Calculated properties

Task: estimate the r2SCAN+rVV10 result for a single Ta adatom on the W(100) surface (remark: the slab's magnetism may be an artefact).
Answer: dTS(ad–W), shortest, lowest-barrier hop 2.37 Å, vertical distance above the clean surface's outermost atom at the saddle of the minimum-barrier hop 1.14 Å, q_Bader(TS), lowest-barrier hop 0.26 e and absolute value of the Hirshfeld-projected spin moment on the adatom, easiest-hop TS 0.09 Bohr magnetons